Computed values

| Compound | Space group | Theory | Remark | Surface energy γ [J/m^2] |
|---|---|---|---|---|
| (10-11) rhombohedral PbMgF<sub>6</sub> surface | R-3 | r²SCAN | perhaps lowered by a distortion | 0.69 |
| (100) tetragonal LiTb<sub>2</sub>Pd<sub>5</sub> surface | I4/mmm | r²SCAN | - | 1.45 |